thulium orthoniobate (TmNbO$_4$) [C2/c] / DFT-r2SCAN / 5d-projected electron count per Tm site in the occupied bands: 1.1 / occupied Tm 5d band center relative to the valence band maximum: -2.99 eV / 4d-projected electron count per Nb site in the occupied bands: 2.5 / occupied Nb 4d band center relative to the valence band maximum: -3.49 eV / 2p-projected electron count per O site in the occupied bands: 4.8 / occupied O 2p band center relative to the valence band maximum: -2.19 eV
Sr2Sn2N [P21/m] / r2SCAN+rVV10 / 5s-projected electron count per Sn site in the occupied bands: 1.5 / centre of gravity of the occupied Sn 5s states with respect to the Fermi energy: -7.42 eV / 5p-projected electron count per Sn site in the occupied bands: 3.0 / centre of gravity of the occupied Sn 5p states with respect to the Fermi energy: -2.49 eV / 2p-projected electron count per N site in the occupied bands: 4.6 / centre of gravity of the occupied N 2p states with respect to the Fermi energy: -2.82 eV